reaction Ti(CH3CH(CH2)CH3)(N(CH3)2)2Cl* → Ti(N(CH3)2)2Cl* + CH3CH(CH2)CH3* on Al-terminated Al3Ti(110) by r²SCAN+rVV10//rev-vdW-DF2 (remark: this method puts whole depositions too far uphill) → reaction energy for separately adsorbed reactants and products -0.35 eV
an O vacancy with added 2 H near the interface of amorphous Al2O3 on amorphous InGaZnO4, 2.5 Å into the amorphous InGaZnO4 from interface 2 by r2SCAN (remark: one site in one model; a nearby site is lower; a lower state of another sort isn't counted; a lower structure may be missing; the passivant doesn't stay bonded at the defect; includes a wider rearrangement of the stack; an unsure charge correction; not checked against measurements) → E_b relative to 2 free H atoms (positive if bound), E_F at the VBM of a-InGaZnO4 8.82 eV, binding energy of 2 H relative to free atoms (positive = bound), with the Fermi level at midgap of amorphous InGaZnO4 7.31 eV